[r2SCAN] Er on ZnS(001): γ_int = -3.79 J/m²
[r2SCAN+rVV10] hexagonal AuSn(0001)/tetragonal KInTe₂(100) stack (remark: this method failed a lab check: work of separation): ideal work of separation (W_sep) = 0.484 J/m²
[r2SCAN+rVV10 with HSE06 band edges] R-3c NdAlO3(10-14) on R-3c LaAlO3(10-14), fit 2 (remark: 4f levels left out): valence-band offset (NdAlO₃ minus LaAlO₃) = -0.211 eV, conduction-band offset (NdAlO₃ minus LaAlO₃) = 0.222 eV
[r2SCAN+rVV10] YTaN2 [P63/mmc]: magnetic moment = 0.00 Bohr magnetons per atom
[r2SCAN+rVV10] tetragonal HfSiS(001)/cubic CsH(100) stack (remark: this method failed a lab check: work of separation): ideal work of separation (W_sep) = 0.269 J/m²
[r2SCAN+rVV10 with HSE06 band edges] cubic InP(100) deposited on rhombohedral GeTe(112̄0): valence-band offset (InP minus GeTe) = -0.797 eV, conduction-band offset (InP minus GeTe) = -0.121 eV
[r2SCAN] HfLa/a-HfSiO₄ gate stack (remark: a learned potential made the glass): Φm of the separated electrode = 2.65 eV, ideal work of separation with unrelaxed surfaces = 2.48 J/m²
[r2SCAN+rVV10] Fm-3m Mg2Si(111) on Fm-3m Li2S(110), fit 2: ideal work of separation (W_sep) = 0.807 J/m², minimum distance across the interface d_min = 2.45 Å, interface dipole potential = 0.103 eV